LiAgAl2S4 in I-4 by DFT-HSE06 → cell parameter a 5.659 Å, unit cell dimension c 10.29 Å, ρ_calc 2.992 g cm⁻³, ⟨dNN⟩ 2.322 Å, mean interatomic distance between aluminum and its 4 nearest neighbouring atoms 2.260 Å
cubic PtAu7 in #225, neutral V_Au (next to 12 Au), 32-atom cell by optB88-vdW → average DOS within approximately ±0.4 eV of the Fermi level 0.324 states/eV per atom